DFT results

1. indium gallium zinc oxide (P2/m, #10), V_Zn–V_O pair, Ga and Zn ordered in rows, charge +1, spin 1/2, on the O site with 2 Ga and 2 Zn at a mean 1.99 Å, about C1 symmetry, nucleus: In with 6 O at 2.12 to 2.23 Å, 2.22 Å from the atom with the most spin: HSE06 (remark: the isotropic part lacks core polarization) smallest-magnitude principal value of the ¹¹⁵In hyperfine tensor -200 MHz, indium-115 hyperfine tensor eigenvalue with the second-largest absolute value -207 MHz, ¹¹⁵In hyperfine A-tensor eigenvalue with the largest absolute value -209 MHz
2. surface decomposition of CH₃Cl* to CH₃* + Cl* on the Si termination of tetragonal-phase MoSi₂(112): harmonic transition-state theory on RPBE//rev-vdW-DF2 log10 of the forward rate constant in s⁻¹ at 200 °C 4.2, log10 of the forward rate constant in s⁻¹ at 300 °C 5.5, log10 of the forward rate constant in s⁻¹ at 400 °C 6.5, log10(k_rev/s⁻¹) at 300 °C, per site at unit coverages -14.3, log10 of the reaction probability per gas-surface collision at 300 °C -9.8
3. amorphous In-Ga-Zn oxide (In:Ga:Zn = 1:1:2), O atom (bonded to 3 In and 1 Zn at 2.01 to 2.19 Å), defect-free, quenched sample 3: HSE06 on r²SCAN geometries (remark: such values missed their lab check; a learned potential made the glass) NQCC C_Q for ¹⁷O -1.57 MHz
4. SiF(CH₃)₃ on Ir(111): rev-vdW-DF2 C–Si bond distance in the adsorbate 1.87 angstrom, Si–F bond distance in the adsorbate 1.62 angstrom
5. OH-terminated amorphous HfO₂ (6.7 OH nm⁻²), tetrakis(dimethylamido)hafnium adsorbed on a full inhibitor layer of butylamine (bound by BuNH2 + OH* → C4H10N* + H2O; 4.2 per nm²), less one molecule per cell,, cell footprint 1.19 nm²: transition-state theory on r²SCAN+rVV10 (remark: not checked against measurements; one patch of a glass that a learned potential made; the adsorbed precursor has a lower state, perhaps behind a barrier; with estimated vibrations) activation energy for molecular desorption from the Arrhenius equation at 250 °C 0.77 eV, log10 of the pre-exponential factor for molecular desorption in s⁻¹ at 250 °C 19.1, log10 k_des (k_des in s⁻¹) for desorption of the intact molecule at 150 °C 9.8, log10 k_des (k_des in s⁻¹) for desorption of the intact molecule at 250 °C 11.6, log10 k_des (k_des in s⁻¹) for desorption of the intact molecule at 350 °C 12.8
6. amorphous phase of In-Ga-Zn-O with 1:3:2 cation stoichiometry, O atom (bonded to 2 Ga and 1 Zn; 2.84 Å from the defect) at an O vacancy holding one H (charge +1; as H on metal; the missing O was bonded to 3 Ga; nearest metals Ga at 1.7 Å, Ga at 1.9 Å, Ga at 2.0 Å, Zn at 3.5 Å and Zn at 3.5 Å): r2SCAN (remark: not checked against measurements; a learned potential made the glass; without the cell's charged background, about 0.2 eV higher per unit of positive charge; with the core hole its sign may differ) initial-state ΔBE(O 1s) vs. the O mean in the defect-free film 0.18 eV, initial-state ΔBE(O 1s) vs. the same atom without the defect 0.04 eV
7. polar orthorhombic (Pca21) HfO2 with Y on 3.12% of the cation sites, Gd on 3.12% of the cation sites and compensating vacancies on 1.56% of the O sites, stress-free, one quasi-random Hf30YGdO63 cell, uniform polarization reversal with oxygen crossing the cation planes, through Pbcm: LDA (remark: the same calculation in r2SCAN+rVV10 missed its lab check; real films switch at far lower fields) forward intrinsic coercive field (maximum-slope estimate from the switching path) 19.0 MV/cm, intrinsic coercive field from the maximum slope of the switching path, backward 18.8 MV/cm
8. cobalt monosilicide (P2₁3, #198), Mg_Co defect: PBEsol (remark: not checked against measurements; may not be converged with the cell's size) formation energy relative to the most stable Mg site in the extreme Co-rich limit, where a native defect has zero formation energy 3.26 eV, formation energy relative to the most stable Mg site in the extreme Si-rich limit, where a native defect has zero formation energy 0.00 eV, formation energy above that of the most favorable Mg site, for chemical potentials at the middle of their allowed range 1.23 eV
9. O vacancy with added H near the interface of HfO2/SiO2 on Si0.75Ge0.25(001) strained to Si, in amorphous SiO₂, 0.1 Å from interface 1, where SiO₂ meets the top (001) surface of Si₀.₇₅Ge₀.₂₅: HSE06 (remark: one site in one model; not checked against measurements) E_bind of H (isolated-atom reference, positive = stable against loss of the atom), same charge 0 with and without the atom 1.31 eV, E_bind of H (isolated-atom reference, positive = stable against loss of the atom), same charge -1 with and without the atom 3.57 eV, energy gain upon attaching an isolated hydrogen atom with the electron chemical potential at the VBM of Si₀.₇₅Ge₀.₂₅ 1.96 eV, binding energy relative to an isolated H atom with the Fermi level at midgap of Si₀.₇₅Ge₀.₂₅ (positive = bound) 1.51 eV, H binding energy relative to the gas-phase atom (positive when bound, electron chemical potential at the Si₀.₇₅Ge₀.₂₅ CBM) 1.66 eV
10. HN(CH₃)₂ on Ni(111): r²SCAN+rVV10//rev-vdW-DF2 (remark: the same calculation in rev-vdW-DF2 missed its lab check on binding energies) free energy of adsorption with harmonic vibrational contributions at 200 °C and 10 Pa -0.02 eV, free energy of adsorption with harmonic vibrational contributions at 300 °C and 10 Pa 0.23 eV, free energy of adsorption with harmonic vibrational contributions at 400 °C and 10 Pa 0.49 eV
11. diamond cubic elemental silicon, Fᵢ–Au_Si pair, charge +1, spin 1/2, about Cs symmetry, nucleus: Si with 4 Si at 2.34 to 2.36 Å, 5.79 Å from the atom with the most spin: DD-PBE0 on HSE06 geometries atomic spin population (Voronoi partitioning) 0.019 electrons
12. hydroxyl-covered wurtzite-type ZnO(0001) bearing 5.6 bridge-bonded OH groups per square nanometer, F atom (in F5W; bonded to W; one of 4 alike) of the adsorbed product of the step O-H* + WF6 → O-WF5* + HF, adsorption density 0.92 nm⁻²: PBEsol ΔSCF on r²SCAN+rVV10 geometries (remark: its lab check passed, but had no case like this; the slab has an unscreened polarization field; the slab's own field lowers the top's lines by roughly 0.2 eV against the substrate's; the product may have lower forms; less sure, as electrons probably drifted into a level that the hole pulls down) F 1s binding energy (referenced to the vacuum level of the adsorbate-free surface, calibrated to one measured line) 687.31 eV
13. clean NiAl(110) surface, O atom (bonded to H, and to 2 Al and Ni of the surface) of intact adsorbed OH, adsorption density 1.08 nm⁻²: PBEsol ΔSCF on r²SCAN+rVV10 geometries (remark: its lab check passed, but had no case like this) O 1s XPS peak position on a Fermi-referenced binding-energy scale calibrated with one measured line 532.39 eV
14. hydrogenated amorphous silicon carbonitride (SiCN:H) with 39% H (modelled as Si36N22C28H54), reaction Si-C + HBr → Si-Br + H-C of one molecule with one Si-C bond, at one 1.87 Å bond picked for a low product, with the attacked Si bonded to 1 H, 1 N and 2 C, and the leaving C to 4 Si at angles of 104°, 108° and 129° to the bond: r²SCAN+rVV10 (remark: barely checked against measurements; the glass is a bond-switching model; probably about 0.2 eV too low, to judge by coupled cluster on molecules; the highest of 2 saddles) reaction barrier measured from the free molecule and the empty glass 0.92 eV, E_a (from the molecule's lowest state next to the bond) 1.36 eV
15. Si-terminated C54 TiSi₂(111) slab with Mo substituted at one Si site 3.1 Å below the surface, lattice parameters a < b < c: r²SCAN+rVV10 on rescaled rev-vdW-DF2 geometries (remark: the same calculation in rev-vdW-DF2 missed its lab check on pure metals; the clean surface is partly reconstructed) E_f(Mo_Si) with respect to solid Mo and Si 1.09 eV, segregation energy relative to the equivalent site 4.4 Å below the surface (negative if this site is favored) -0.58 eV
16. a-Si₃N₄ with 4.3 NH₂/nm² and 4.3 NH/nm², MoCl5 adsorbed on a full inhibitor layer of dichlorodimethylsilane (bound by SiMe2Cl2 + H* → SiC2H6Cl* + HCl; 2.6 per nm²), cell footprint 1.16 nm², gas pressure set to 10 Pa: transition-state theory on rev-vdW-DF2//r²SCAN+rVV10 (remark: not checked against measurements; its electronic state is in doubt; one patch of a glass that a learned potential made; the slab has a lower form; with estimated vibrations) common logarithm of the fraction of sites occupied by the intact molecule at equilibrium at 400 °C, disregarding reactions -9.3